First-principles data

Within r²SCAN+rVV10, a top Ni atom (originally bonded to 5 Cl) carrying 1 OiPr (the surface has 1 Cl fewer) on (101̄4) facet of NiCl₂ (1.44 nm² cell) is found to have a Bader charge of the Ni atom of 1.15 e, a total Bader charge of the ligands of -0.56 e, an outward displacement of the Ni atom of -0.08 Å, a length of the Ni atom's shortest bond to the surface of 2.30 Å and a number of the Ni atom's remaining bonds to the surface of 4. Within GGA-PBEsol, Au₂Al (Pnma, #62) (r2SCAN structure, axes b < a < c) is found to have a mean Fermi velocity of 10.4 ×10⁵ m/s. Within HSE, v(Ga)-F(O) in beta-Ga₂O₃ (C2/m, #12) (charge +1, spin 3/2, on the Ga site with 4 O at a mean 1.84 Å and the O site with 3 Ga at a mean 1.91 Å, about Cs symmetry, nucleus: O with 3 Ga at 2.01 to 2.06 Å, 3.03 Å from the atom with the most spin) (remark: the ground state is unsure) is found to have an isotropic ¹⁷O hyperfine coupling a of -16.7 MHz, an axial ¹⁷O hyperfine coupling b (A∥ = a + 2b) of -43.2 MHz, a quadrupole coupling eQVzz/h of ¹⁷O of -14.2 MHz, a field-gradient asymmetry η of 0.02, a net spin on the atom (in its Voronoi cell) of 0.865 electrons and a net s spin on the atom (in its PAW sphere) of 0.013 electrons. SiH₂I₂ adspecies on the Si termination of TaSi₂(101̄2) was studied in detailed balance with unit sticking on rev-vdW-DF2 (remark: this method missed its lab check on binding energies; some starts fell apart, so it may be short-lived), where its log10 of the desorption rate constant in s⁻¹ (200 °C) equals 5.0, its log10 of the desorption rate constant in s⁻¹ (300 °C) equals 7.0 and its log10 of the desorption rate constant in s⁻¹ (400 °C) equals 8.4. hexagonal CaSnO₃ with 4H stacking (stress-free, space group P31c) was studied in r²SCAN+rVV10 (remark: not checked against measurements; the 4H hexagonal cell's phonons weren't tested), where its shortest lattice constant equals 5.591 Å, its middle lattice constant equals 5.591 Å, its longest lattice constant equals 9.962 Å, its volume per formula unit equals 67.42 Å³ and its largest displacement from an ideal site equals 1.17 Å. Within r²SCAN + transition-state theory, H_i in a-Ga-Zn-O (Ga:Zn = 1:1) (162-atom sample no. 5) (remark: a learned potential made the glass; the activation energy is too high, to judge by measurements) is found to have a log10 of the defect's diffusivity in cm²/s (at 100 °C, Fermi level at the conduction band minimum, with trapping at charge -1) of -15.0, a log10 of the defect's diffusivity in cm²/s (at 200 °C, Fermi level at the conduction band minimum, with trapping at charge -1) of -12.3, a log10 of the defect's diffusivity in cm²/s (at 300 °C, Fermi level at the conduction band minimum, with trapping at charge -1) of -10.5 and a log10 of the defect's diffusivity in cm²/s (at 400 °C, Fermi level at the conduction band minimum, with trapping at charge -1) of -9.3. Within scalar-relativistic r²SCAN, an isolated neutral Be–Ar atom pair (lowest electronic state found, spin-unrestricted) is found to have an expectation value of S² (2.2 Å apart) of 0.00, an expectation value of S² (2.4 Å apart) of 0.00, an expectation value of S² (2.6 Å apart) of 0.00, an expectation value of S² (2.8 Å apart) of 0.00, an expectation value of S² (3 Å apart) of 0.00 and an expectation value of S² (3.25 Å apart) of 0.00. Within r²SCAN+rVV10, wurtzite-structure Al₀.₆₇Sc₀.₃₃N with 8.33% of its cation sites occupied by Ga ((0001) film at 0% biaxial strain, one quasi-random Al28Sc16Ga4N48 cell) (remark: not checked against measurements) is found to have a longitudinal sound speed along c at open circuit of 8.53 km/s.